Relaxed structures from a DFT study of interstitial H near the interface of Al2O3 on In0.5Ga0.5As(110)

They can include metastable forms and reference structures, such as a clean host or a free molecule. Learned potentials proposed many of the starting structures, and made any amorphous part.

A periodic cell (Al60As54Ga30H5In24O90, charge -1), relaxed in r2SCAN:
263
Lattice="11.849 0 0 0 12.4576 0 0.4713 -0.3127 30.4117" pbc="T T T"
As 7.339 8.226 0.2
As 1.486 8.443 0.177
As 1.513 0.203 0.328
Ga 3.119 6.557 0.35
As 7.781 4.147 0.469
Ga 8.999 1.886 0.685
Ga 8.904 6.439 0.707
Ga 8.876 10.024 0.736
Ga 2.596 10.514 0.821
As 7.631 12.278 0.798
Ga 2.272 2.505 1.036
H 8.391 12.264 2.108
In 0.332 3.821 2.413
In 0.192 8.185 2.448
In 5.99 4.187 2.481
As 10.523 6.033 2.52
As 4.318 6.222 2.539
In 5.969 8.254 2.453
In 0.043 12.358 2.488
In 5.676 0.06 2.643
As 4.241 2.225 2.581
As 4.312 10.325 2.579
As 10.317 1.98 2.733
As 10.361 10.214 2.665
As 1.661 -0.013 4.607
As 7.566 4.116 4.605
Ga 9.027 6.141 4.568
As 7.587 8.211 4.555
As 1.679 8.255 4.617
Ga 8.883 10.319 4.646
Ga 8.839 1.985 4.693
Ga 3.023 2.11 4.734
As 1.627 4.152 4.713
Ga 3.046 6.182 4.658
Ga 2.997 10.355 4.679
As 7.439 12.391 4.655
In 11.908 -0.039 6.674
As 10.277 2.016 6.732
In 6.004 4.106 6.72
In 11.873 4.103 6.749
As 4.399 6.17 6.728
As 10.294 6.182 6.713
In 6.018 8.226 6.671
In 11.889 8.259 6.658
As 4.397 10.302 6.72
As 10.289 10.347 6.693
In 5.961 -0.062 6.803
As 4.395 2.032 6.795
As 1.654 -0.059 8.774
Ga 3.009 2.03 8.842
Ga 8.963 2.017 8.826
As 1.635 4.094 8.83
As 7.599 4.092 8.815
Ga 3.006 6.17 8.769
Ga 8.955 6.177 8.802
As 1.633 8.246 8.756
As 7.601 8.253 8.776
Ga 3.016 10.31 8.761
Ga 8.963 10.334 8.776
As 7.595 -0.054 8.85
As 4.407 6.158 10.812
As 4.422 10.313 10.796
As 10.315 10.324 10.843
In 11.932 -0.059 10.871
In 5.987 -0.046 10.921
As 4.387 2.016 10.918
As 10.317 2.014 10.917
In 6.002 4.081 10.897
In 11.927 4.081 10.933
As 10.325 6.16 10.892
In 6.004 8.228 10.852
In 11.923 8.246 10.862
As 1.728 -0.098 12.933
Ga 3.079 6.16 12.875
As 1.72 8.242 12.907
Ga 3.123 10.307 12.872
Ga 8.876 10.342 12.852
As 7.542 -0.03 13.029
Ga 3.082 1.995 13.027
Ga 8.941 2.013 12.991
As 1.731 4.08 12.981
As 7.561 4.092 13.021
Ga 8.948 6.153 12.958
As 7.572 8.219 12.958
In 11.834 -0.126 14.876
In 11.896 8.292 14.927
As 10.24 10.279 14.853
As 4.528 10.369 14.904
As 10.428 2.03 14.998
As 10.39 6.142 14.991
As 4.356 6.152 14.986
In 12.016 4.084 15.068
In 5.979 8.205 15.059
As 4.433 1.987 15.164
In 5.986 4.076 15.153
In 6.2 -0.028 15.329
Ga 2.595 6.442 16.694
Ga 2.945 10.259 16.747
As 1.589 -0.101 16.942
Ga 8.917 10.264 16.929
Ga 2.792 2.02 17.023
As 7.918 3.82 17.007
Ga 9.012 6.012 17.026
As 1.307 8.434 17.145
As 7.572 8.055 17.178
Ga 9.603 1.749 17.337
As 1.496 4.247 17.337
As 7.801 -0.028 17.449
H 3.876 10.297 18.023
H 7.172 3.969 18.319
O 3.587 6.646 18.322
O 10.348 9.991 18.274
O 10.812 2.818 18.473
O 3.414 1.447 18.893
O 9.99 5.537 18.867
O 10.486 0.484 19.027
O 4.994 4.065 19.127
Al 11.357 4.433 19.107
Al 11.009 11.342 19.192
Al 2.121 0.142 19.3
Al 3.807 5.289 19.399
Al 3.889 7.856 19.565
Al 7.067 8.438 19.619
O 5.191 9.034 19.584
Al 9.77 9.099 19.717
O 8.076 9.868 19.675
O 0.812 11.179 19.742
O 8.796 7.657 19.887
Al 11.187 1.818 19.974
Al 4.038 2.681 19.988
O 6.291 11.554 20.071
O 2.797 4.084 20.234
O 1.126 1.365 20.28
Al 9.03 6.022 20.273
O 2.324 8.37 20.339
O 3.224 11.285 20.258
O 5.955 2.292 20.399
Al 6.265 4.011 20.378
O 0.733 5.699 20.413
Al 4.878 10.611 20.353
O 7.373 5.385 20.535
O 4.554 6.506 20.506
Al 1.912 10.109 20.545
O 11.322 8.547 20.648
Al 6.339 0.67 20.754
O 10.974 3.603 20.758
O 10.095 10.742 20.752
Al 8.125 11.193 20.758
Al 0.815 7.393 20.891
O 8.07 0.522 21.103
O 6.723 7.945 21.387
Al 1.68 4.608 21.503
Al 5.964 6.316 21.596
O 10.687 1.18 21.686
O 3.569 2.131 21.667
Al 1.876 1.783 21.816
O 5.465 4.497 21.9
O 9.861 5.917 21.893
Al 11.205 9.947 21.965
O 5.268 0.4 22.072
O 4.993 10.176 22.119
Al 9.03 1.4 22.237
O 1.215 9.958 22.158
Al 10.254 4.185 22.278
O 7.784 10.475 22.384
O 1.163 3.201 22.541
Al 6.482 9.249 22.548
O 8.773 3.135 22.614
O 2.654 5.446 22.708
O 0.601 7.079 22.703
O 1.435 0.471 22.949
Al 4.843 1.959 22.992
Al 10.666 7.14 23.021
Al 11.491 0.413 23.061
O 5.23 6.591 23.163
O 10.441 8.869 23.161
Al 4.777 11.603 23.25
Al 4.352 5.024 23.334
O 11.053 11.231 23.289
O 8.965 0.425 23.713
Al 1.989 9.665 23.727
O 11.163 4.365 23.772
O 2.925 8.188 23.814
O 6.476 1.953 23.886
Al 1.995 6.623 23.912
Al 7.985 11.371 23.943
O 4.296 3.405 24.025
O 4.111 0.719 24.147
Al 7.617 3.289 24.118
O 6.169 8.729 24.178
O 3.21 10.913 24.157
O 6.289 11.681 24.181
O 11.207 1.549 24.371
Al 0.509 2.979 24.373
Al 4.559 7.65 24.396
Al 2.366 0.508 24.486
O 10.177 6.715 24.643
Al 10.736 10.022 24.587
O 6.936 4.74 24.659
O 2.089 2.189 24.933
O 3.634 6.039 24.893
O 0.711 9.659 24.908
O 8.879 10.247 24.943
Al 9.537 1.267 25.234
Al 6.03 0.65 25.28
O 8.85 2.908 25.344
Al 11.286 5.314 25.312
O 0.938 6.413 25.385
Al 3.698 2.77 25.554
O 12.165 3.835 25.936
Al 6.583 8.502 25.898
O 7.755 0.463 25.963
Al 3.346 11.046 26.026
O 2.043 -0.217 26.06
O 7.548 7.004 26.066
O 4.849 8.172 26.118
Al 9.298 7.028 26.158
O 5.017 1.78 26.326
Al 6.875 5.302 26.295
O 10.792 10.336 26.347
O 4.978 11.457 26.287
O 3.006 4.008 26.64
Al 3.805 5.611 26.622
O 10.168 5.608 26.756
O 2.543 9.701 26.829
Al 0.669 9.964 26.769
Al 9.016 10.099 26.778
O 10.148 1.432 26.869
O 7.172 9.811 26.917
Al 9.051 3.056 27.145
O 5.395 5.444 27.084
Al 1.2 6.859 27.13
O 9.481 8.372 27.281
Al 1.413 3.714 27.427
O 2.922 6.964 27.424
O 7.773 4.296 27.474
Al 3.771 8.558 27.517
O 12.156 8.304 27.579
Al 7.959 0.338 27.732
Al 5.796 10.725 27.682
Al 1.77 0.3 27.886
O 0.972 1.954 27.868
O 0.701 5.363 27.94
O 0.502 11.433 27.986
O 9.11 11.463 27.974
Al 4.984 1.167 28.077
O 3.442 0.44 28.214
O 6.326 -0.14 28.287
Al 11.111 1.848 28.266
O 8.136 1.98 28.275
O 10.445 3.511 28.349
Al 10.838 5.231 28.352
O 4.77 9.585 28.466
Al 10.683 8.262 28.64
Al 7.038 3.294 28.847
Al 10.737 11.48 28.829
O 5.545 2.514 28.964
H 4.105 3.926 29.112
O 10.481 6.617 29.358
O 10.675 0.71 29.525
O 10.559 9.812 29.519
As 2.78 4.031 29.819
H 4.79 6.588 29.801

A periodic cell (Al60As54Ga30H5In24O90, charge -1), relaxed in r2SCAN:
263
Lattice="11.849 0 0 0 12.4576 0 0.4713 -0.3127 30.4117" pbc="T T T"
As 1.662 8.434 0.227
As 7.339 8.439 0.215
As 1.622 0.03 0.34
As 1.63 4.003 0.281
As 7.71 0.001 0.417
Ga 9.799 2.822 0.543
As 7.684 4.336 0.462
Ga 8.777 6.559 0.627
Ga 3.428 6.844 0.644
Ga 8.852 10.286 0.672
H 2.737 4.924 0.873
Ga 2.814 2.013 1.008
Ga 2.771 10.457 0.964
H 8.752 0.742 1.246
In 6.131 0.027 2.492
In 0.122 0.051 2.514
In 0.225 4.199 2.548
In 6.088 4.274 2.509
As 10.414 6.293 2.516
In 0.215 8.349 2.461
In 6.149 8.402 2.535
As 10.414 10.389 2.595
As 4.554 2.136 2.686
As 4.512 6.355 2.749
As 4.493 10.446 2.679
As 10.452 2.157 2.83
As 1.73 0.06 4.638
As 7.662 4.214 4.64
Ga 9.066 6.275 4.625
As 1.726 8.38 4.631
As 7.707 8.361 4.644
As 7.666 0.044 4.65
Ga 3.123 2.126 4.725
As 1.783 4.236 4.664
Ga 3.101 6.335 4.748
Ga 9.062 10.441 4.662
Ga 3.098 10.455 4.718
Ga 9.015 2.131 4.787
In 6.083 0.036 6.732
In 0.148 0.052 6.72
In 0.145 4.183 6.717
In 6.082 4.199 6.73
As 10.395 6.255 6.727
In 0.123 8.345 6.699
In 6.092 8.338 6.712
As 4.487 10.412 6.75
As 10.4 10.434 6.738
As 4.484 2.116 6.792
As 10.39 2.115 6.832
As 4.482 6.273 6.781
As 1.739 0.023 8.806
As 7.66 0.029 8.834
Ga 3.097 2.104 8.849
As 1.727 4.173 8.816
As 7.665 4.17 8.834
Ga 9.039 6.241 8.811
Ga 3.087 6.254 8.809
As 1.72 8.327 8.783
As 7.688 8.324 8.796
Ga 3.098 10.398 8.784
Ga 9.03 10.418 8.79
Ga 9.034 2.099 8.88
As 4.471 6.221 10.845
As 4.495 10.373 10.807
In 6.053 0.017 10.907
In 11.988 0.008 10.881
As 4.455 2.08 10.931
In 6.066 4.148 10.912
In 11.993 4.142 10.909
As 10.395 6.221 10.902
In 6.073 8.286 10.857
In 11.982 8.314 10.872
As 10.374 10.391 10.856
As 10.38 2.081 10.951
As 1.771 -0.053 12.939
Ga 3.116 6.207 12.886
As 1.765 8.293 12.922
Ga 3.168 10.355 12.864
Ga 8.925 10.39 12.857
As 7.595 0.022 13.021
Ga 3.126 2.037 13.031
Ga 8.987 2.065 13.002
As 1.776 4.123 12.97
As 7.618 4.148 13.034
Ga 9.014 6.207 12.969
As 7.63 8.263 12.961
In 11.854 -0.101 14.866
As 10.264 10.306 14.87
As 4.588 10.41 14.868
As 10.456 2.058 14.998
In 12.044 4.109 15.047
As 4.381 6.181 14.991
As 10.451 6.192 15.007
In 6.005 8.23 15.034
In 11.96 8.354 14.962
In 6.002 4.103 15.137
As 4.455 2.013 15.172
In 6.238 0.011 15.31
Ga 2.61 6.452 16.691
Ga 3.056 10.341 16.742
As 1.604 -0.094 16.919
Ga 8.903 10.26 16.926
Ga 2.793 2.023 17.027
As 7.917 3.831 16.986
Ga 9.021 6.018 17.001
As 7.565 8.053 17.158
As 1.418 8.51 17.162
Ga 9.592 1.757 17.311
As 1.496 4.253 17.326
As 7.802 -0.02 17.448
H 4.039 10.506 17.973
H 7.16 4.004 18.288
O 3.579 6.593 18.328
O 10.309 9.952 18.281
O 10.821 2.781 18.451
O 9.966 5.508 18.845
O 3.382 1.405 18.897
O 10.444 0.447 19.038
O 4.962 4.009 19.13
Al 11.332 4.403 19.099
Al 10.954 11.304 19.209
Al 2.08 0.097 19.285
Al 3.771 5.226 19.395
Al 3.84 7.791 19.587
Al 7.013 8.394 19.604
O 5.134 8.976 19.563
Al 9.717 9.052 19.712
O 8.026 9.822 19.676
O 0.766 11.135 19.72
O 8.734 7.61 19.859
Al 11.141 1.78 19.972
Al 4.006 2.627 19.998
O 6.247 11.511 20.054
O 2.755 4.026 20.227
Al 8.973 5.975 20.234
O 3.169 11.226 20.239
O 1.081 1.315 20.266
O 2.271 8.306 20.348
Al 4.829 10.566 20.314
O 5.918 2.234 20.395
Al 6.227 3.949 20.386
O 0.679 5.636 20.392
O 7.323 5.329 20.521
O 4.494 6.439 20.526
Al 1.854 10.053 20.525
O 11.259 8.482 20.647
O 10.9 3.554 20.734
Al 6.293 0.614 20.761
O 10.047 10.692 20.759
Al 8.073 11.14 20.764
Al 0.758 7.332 20.885
O 8.022 0.461 21.122
O 6.665 7.885 21.374
Al 1.631 4.549 21.487
Al 5.914 6.253 21.6
O 10.635 1.137 21.697
O 3.524 2.083 21.675
Al 1.832 1.723 21.798
O 9.789 5.875 21.848
O 5.422 4.429 21.904
Al 11.151 9.895 21.972
O 5.215 0.344 22.07
O 1.156 9.902 22.14
O 4.95 10.127 22.082
Al 10.153 4.139 22.234
Al 8.978 1.343 22.259
O 7.733 10.412 22.384
O 1.104 3.139 22.511
Al 6.419 9.194 22.531
O 8.692 3.08 22.596
O 2.601 5.373 22.699
O 0.536 7.007 22.688
O 1.373 0.435 22.948
Al 4.792 1.891 23.012
Al 10.593 7.092 22.975
Al 11.426 0.362 23.074
O 5.176 6.514 23.169
O 10.387 8.818 23.16
Al 4.726 11.54 23.239
Al 4.3 4.949 23.336
O 11.01 11.175 23.301
O 8.911 0.365 23.735
O 11.086 4.326 23.698
Al 1.939 9.583 23.701
O 2.862 8.097 23.791
O 6.416 1.879 23.898
Al 1.932 6.542 23.902
Al 7.931 11.312 23.941
O 4.237 3.34 24.045
O 4.033 0.655 24.136
Al 7.551 3.218 24.119
O 3.184 10.802 24.108
O 6.089 8.674 24.158
O 6.237 11.624 24.182
Al 0.415 2.93 24.291
O 11.144 1.488 24.387
Al 4.489 7.571 24.383
Al 2.298 0.517 24.474
O 6.859 4.673 24.64
O 10.07 6.643 24.579
Al 10.692 9.969 24.602
O 2.017 2.185 24.947
O 3.557 5.944 24.897
O 0.651 9.567 24.88
O 8.849 10.193 24.933
Al 11.191 5.283 25.239
Al 5.991 0.57 25.327
Al 9.451 1.186 25.299
O 8.785 2.843 25.337
O 0.873 6.333 25.369
Al 3.649 2.721 25.585
O 12.051 3.799 25.822
Al 6.51 8.424 25.872
Al 3.29 10.97 25.945
O 2.021 -0.26 26.006
O 7.696 0.407 26.018
O 7.479 6.932 26.035
Al 9.228 6.97 26.116
O 4.796 8.05 26.102
O 4.973 1.741 26.333
Al 6.802 5.235 26.276
O 4.901 11.414 26.262
O 10.764 10.256 26.393
Al 3.734 5.526 26.632
O 2.93 3.914 26.738
O 10.207 5.654 26.739
O 2.53 9.578 26.709
Al 0.675 9.807 26.733
Al 8.915 10.02 26.75
O 10.041 1.365 26.94
O 7.078 9.744 26.873
Al 8.949 2.976 27.146
O 5.324 5.351 27.079
Al 1.146 6.712 27.13
Al 1.239 3.574 27.226
O 9.4 8.306 27.236
O 2.863 6.875 27.438
O 7.704 4.265 27.46
Al 3.718 8.477 27.476
O 12.12 8.168 27.567
Al 5.72 10.683 27.655
Al 1.691 0.252 27.81
Al 7.915 0.28 27.845
O 0.881 1.924 27.848
O 0.646 11.219 27.906
O 9.029 11.351 27.904
O 0.709 5.181 27.964
Al 4.911 1.174 28.095
O 3.338 0.502 28.212
O 10.354 3.493 28.181
O 6.209 -0.17 28.262
O 7.988 1.972 28.294
Al 10.805 5.161 28.334
Al 11.005 1.786 28.436
O 4.705 9.514 28.425
Al 10.775 11.278 28.547
Al 10.605 8.181 28.585
Al 6.919 3.301 28.864
O 5.386 2.548 29.025
O 10.902 0.332 29.335
O 10.448 6.556 29.338
O 10.559 9.717 29.436
H 4.765 6.121 29.827

A periodic cell (Al60As54Ga30H5In24O90, charge -1), relaxed in r2SCAN:
263
Lattice="11.849 0 0 0 12.4576 0 0.4713 -0.3127 30.4117" pbc="T T T"
As 1.91 7.97 0
As 1.657 4.11 0.133
As 7.344 8.257 0.164
As 1.604 0.151 0.277
As 7.809 4.178 0.43
Ga 3.254 5.95 0.43
Ga 9.029 1.946 0.672
Ga 8.919 6.49 0.71
Ga 8.892 10.035 0.739
As 7.705 12.315 0.789
Ga 2.767 2.143 0.886
Ga 2.211 10.608 1.54
H 8.539 12.328 2.055
In 0.212 4.279 2.336
In 0.604 8.538 2.301
In 0.08 0.046 2.457
In 6.144 4.183 2.523
As 10.559 6.443 2.538
In 6.06 8.244 2.46
As 4.474 2.141 2.631
As 10.449 2.18 2.643
As 4.462 6.171 2.596
As 4.439 10.299 2.617
As 10.442 10.296 2.604
In 5.867 12.419 2.724
As 1.706 4.133 4.556
As 7.703 4.169 4.631
Ga 9.101 6.247 4.573
As 1.804 8.224 4.628
As 7.643 8.269 4.58
Ga 9.001 10.341 4.624
As 1.745 12.397 4.57
As 7.646 0 4.676
Ga 3.064 2.059 4.682
Ga 9.014 2.081 4.675
Ga 3.147 6.153 4.669
Ga 3.159 10.308 4.711
In 0.137 8.266 6.642
In 0.158 -0.032 6.653
As 10.407 2.044 6.728
As 4.465 2.061 6.744
In 0.143 4.132 6.657
In 6.095 4.127 6.71
As 4.484 6.181 6.739
As 10.387 6.198 6.704
In 6.08 8.259 6.684
As 10.391 10.353 6.681
In 6.08 -0.007 6.772
As 4.506 10.356 6.763
As 1.723 8.276 8.747
As 1.734 -0.033 8.764
As 7.684 -0.027 8.839
Ga 9.054 2.041 8.807
Ga 3.092 2.054 8.809
As 1.72 4.122 8.771
As 7.682 4.107 8.807
Ga 3.088 6.196 8.769
Ga 9.044 6.189 8.79
As 7.686 8.264 8.767
Ga 3.101 10.346 8.775
Ga 9.044 10.35 8.754
As 4.477 6.178 10.812
In 6.078 8.246 10.836
In 11.996 8.271 10.844
As 4.5 10.335 10.802
As 10.382 10.345 10.831
In 6.061 -0.02 10.902
In 11.998 -0.037 10.851
As 4.453 2.039 10.9
As 10.392 2.039 10.9
In 6.073 4.102 10.882
In 12.003 4.103 10.878
As 10.401 6.182 10.885
Ga 8.936 10.361 12.838
As 1.778 -0.081 12.921
As 1.783 4.098 12.949
Ga 3.131 6.179 12.864
As 7.635 8.237 12.947
As 1.776 8.264 12.902
Ga 3.18 10.328 12.861
As 7.607 -0.004 13.013
Ga 3.133 2.011 13.009
Ga 9.001 2.039 12.966
As 7.624 4.118 13.009
Ga 9.019 6.179 12.951
In 11.87 -0.11 14.857
In 11.966 8.332 14.937
As 10.279 10.293 14.854
As 4.593 10.395 14.875
As 10.469 2.05 14.977
In 12.059 4.102 15.035
As 4.395 6.167 14.978
As 10.451 6.176 14.997
In 6.021 8.217 15.031
In 6.017 4.087 15.119
As 4.465 1.999 15.157
In 6.25 -0.002 15.305
Ga 2.629 6.456 16.684
Ga 3.047 10.327 16.742
As 1.615 -0.089 16.925
Ga 8.928 10.267 16.917
Ga 2.811 2.028 17.02
As 7.929 3.838 16.983
Ga 9.029 6.026 17.002
As 1.408 8.495 17.146
As 7.58 8.062 17.166
Ga 9.6 1.778 17.297
As 1.511 4.26 17.32
As 7.822 -0.016 17.441
H 4.013 10.466 17.989
H 7.173 3.989 18.289
O 3.594 6.621 18.327
O 10.331 9.973 18.281
O 10.827 2.806 18.453
O 3.404 1.428 18.904
O 9.977 5.531 18.857
O 10.472 0.469 19.038
O 4.98 4.04 19.141
Al 11.346 4.426 19.095
Al 10.978 11.326 19.205
Al 2.103 0.121 19.291
Al 3.787 5.259 19.399
Al 3.857 7.823 19.584
Al 7.034 8.42 19.616
O 5.156 9.004 19.577
Al 9.735 9.083 19.716
O 8.042 9.852 19.672
O 0.785 11.159 19.734
O 8.757 7.642 19.882
Al 11.169 1.804 19.964
Al 4.02 2.659 20
O 6.258 11.54 20.068
O 2.77 4.059 20.231
O 1.107 1.341 20.278
Al 8.994 6.005 20.25
Al 4.845 10.59 20.331
O 3.19 11.257 20.253
O 5.931 2.272 20.422
Al 6.24 3.989 20.4
O 0.7 5.674 20.4
O 2.29 8.34 20.351
O 7.342 5.364 20.535
O 4.512 6.473 20.528
Al 1.877 10.083 20.542
O 10.938 3.586 20.74
O 11.285 8.522 20.653
Al 6.301 0.646 20.772
O 10.062 10.72 20.759
Al 8.087 11.171 20.759
Al 0.778 7.367 20.892
O 8.035 0.496 21.11
O 6.684 7.923 21.392
Al 1.647 4.583 21.491
Al 5.927 6.296 21.615
O 10.663 1.169 21.689
O 3.541 2.126 21.684
Al 1.853 1.755 21.812
O 5.438 4.476 21.919
O 9.817 5.905 21.868
Al 11.174 9.927 21.97
O 5.215 0.378 22.079
O 4.957 10.155 22.104
Al 9.002 1.381 22.23
Al 10.197 4.172 22.244
O 1.183 9.939 22.16
O 7.746 10.449 22.384
O 1.127 3.173 22.527
O 8.729 3.115 22.6
Al 6.436 9.227 22.554
O 2.608 5.418 22.703
O 0.552 7.047 22.699
O 1.406 0.467 22.969
Al 4.809 1.941 23.012
Al 10.614 7.124 23.001
Al 11.456 0.396 23.065
O 5.182 6.569 23.18
O 10.413 8.853 23.17
Al 4.738 11.573 23.248
Al 4.304 5.003 23.341
O 11.03 11.214 23.291
O 8.93 0.409 23.707
O 11.115 4.357 23.723
Al 1.959 9.644 23.731
O 2.873 8.153 23.818
O 6.438 1.932 23.887
Al 1.943 6.593 23.91
Al 7.949 11.356 23.937
Al 7.577 3.268 24.109
O 4.259 3.391 24.052
O 4.074 0.706 24.171
O 6.111 8.716 24.188
O 3.198 10.871 24.162
O 6.253 11.658 24.173
Al 0.454 2.963 24.312
O 11.164 1.53 24.376
Al 4.503 7.626 24.413
Al 2.328 0.524 24.508
O 6.924 4.736 24.637
O 10.096 6.684 24.615
Al 10.712 10.011 24.595
O 3.565 5.991 24.893
O 0.684 9.643 24.915
O 8.865 10.252 24.936
O 2.048 2.205 24.961
Al 9.478 1.245 25.238
Al 5.977 0.607 25.299
O 8.806 2.894 25.347
Al 11.208 5.306 25.266
O 0.873 6.377 25.378
Al 3.68 2.76 25.589
O 12.07 3.813 25.863
Al 6.514 8.491 25.915
O 7.717 0.44 25.959
Al 3.324 11.026 26.026
O 2.016 -0.235 26.058
O 7.493 6.995 26.07
Al 9.243 7.012 26.147
O 4.785 8.141 26.132
O 5.021 1.798 26.341
Al 6.83 5.291 26.271
O 4.951 11.487 26.28
O 10.767 10.313 26.362
Al 3.749 5.581 26.624
O 2.965 3.959 26.738
O 10.163 5.624 26.755
O 2.511 9.697 26.848
Al 0.647 9.941 26.779
Al 8.976 10.095 26.766
O 10.06 1.391 26.889
O 7.139 9.819 26.889
O 5.343 5.394 27.044
Al 1.151 6.801 27.129
Al 8.963 3.043 27.154
Al 1.297 3.646 27.27
O 9.433 8.361 27.258
O 2.869 6.928 27.393
O 7.714 4.307 27.475
O 12.132 8.265 27.59
Al 3.71 8.538 27.577
Al 7.933 0.34 27.732
Al 5.775 10.738 27.674
O 0.925 1.952 27.824
Al 1.743 0.292 27.884
O 0.703 5.252 27.931
O 0.478 11.427 27.986
O 9.07 11.448 27.976
Al 4.964 1.2 28.091
O 3.413 0.491 28.179
O 6.292 -0.123 28.289
Al 11.066 1.833 28.251
O 8.014 1.996 28.271
O 10.386 3.488 28.309
Al 10.821 5.195 28.35
O 4.787 9.566 28.422
Al 10.626 8.245 28.606
Al 10.705 11.464 28.812
Al 6.925 3.334 28.863
O 5.412 2.563 29.035
O 10.491 6.604 29.333
O 10.67 0.693 29.51
O 10.566 9.789 29.494
H 4.927 5.512 29.834
H 1.229 6.876 29.807
